Q: What does OFR2 give for Au1 Ca2 Sb1 (#139)?
A: The calculated VBM–CBM gap is 0.4 eV.

Task: estimate the r2SCAN-L result for Pd1 Ti1 Zr1 (#129).
Answer: density of states within about 0.2 eV of the Fermi energy 0.878 states/eV per atom